Na2HgF6 (space group Pnnm)
functional: r2SCAN shifted to the HSE06 gap
onset of direct absorption at 1 per μm: 3.30 eV
computed onset above band gap: 0.70 eV
onset of direct absorption at 10 per μm: 3.40 eV
direct absorption at 589 nm: 0.00 per μm
efficiency of an ideal solar cell 0.5 μm thick by direct absorption: 1.7 %